DFT results

Calculations on a slab cut parallel to the (100) plane of magnesium cadmium zinc oxide MgCdZn4O6 (t_film ≈ 13 Å, surface ∥ parent {001}_tet, Cu replacing the outermost Zn) with DFT-PBEsol yield a computed energy gap of 0.00 eV.

Calculations on RbK3Sn2I12 [P1] with DFT-PBEsol yield an electron effective mass m* of 0.59 m₀.

Calculations on a substitutional Zr impurity at the vanadium site in scandium vanadium oxide Sc3VO7 [C222_1, orthorhombic] (1 in every 4 substituted) with DFT-r2SCAN yield an a of 7.136 Å, a b-axis length of 9.841 Å, a lattice constant c of 6.969 Å, a mean distance between the dopant and its 6 nearest neighbours of 2.055 Å and a change in cell volume per atom of 1.878 %.

With DFT-r2SCAN, we obtain for the (100) surface plane of Zr-Rh-In compound Zr2Rh2In [P4/mbm, tetragonal] (11.2 Å thick layer) a specific surface energy of 1.78 J/m^2.

With MACE-MPA-0 (machine-learned potential), we obtain for the (110) surface plane of Ba-Pt-Ag compound Ba4PtAg2 [C2/m, monoclinic] (13.5 Å thick layer) a specific surface energy of 0.37 J/m^2.

With DFT-HSE06, we obtain for a neutral Ti vacancy (site 1 of 2) in HfTi2O6 [Cm] (36-atom cell) (remark: doubtful: the cell isn't fully relaxed) a computed largest eigenvalue gap in the neighborhood of the Fermi level of 1.978 eV, a computed HOMO-LUMO gap of 1.978 eV, a net μ_spin per cell of 4 μ_B and a largest local spin magnetic moment μ_spin of 0.864 μ_B.

Calculations on the (100) surface plane of magnesium silver aluminum sulfide Mg2AgAlS4 [I-42m, tetragonal] (11.3 Å thick layer) with DFT-HSE06 yield an ionisation energy of 6.93 eV.

With DFT-PBEsol, we obtain for Hf2AuSi2 [P4/mbm] an atomic volume of 16.6 Å³ per atom.